DD-r²SCANH with spin-orbit coupling gives RbCsTe<sub>2</sub> in Pmc2<sub>1</sub> a theoretical energy band gap of 2.22 eV.

r²SCANh predicts that Ca3AsN in Pnma has a theoretical energy band gap of 1.79 eV.

r²SCAN+U gives MgGeO<sub>2</sub> in C2/c a theoretical energy band gap of 2.11 eV.

r²SCAN+U predicts that GdAlWO6 in P312 has a theoretical energy band gap of 3.59 eV.

GW (G0W0@r²SCAN) predicts that CsTaF6 in Fm-3m has a theoretical energy band gap of 11.85 eV.

HSE06 predicts that Tc<sub>3</sub>FeO<sub>12</sub> in R-3c has a theoretical energy band gap of 3.88 eV.

DD-r²SCANH with spin-orbit coupling gives RbP<sub>3</sub>O<sub>8</sub> in P1 a theoretical energy band gap of 10.12 eV.

r²SCAN+rVV10 predicts that CuKO<sub>2</sub> in Cmcm has a theoretical energy band gap of 1.22 eV.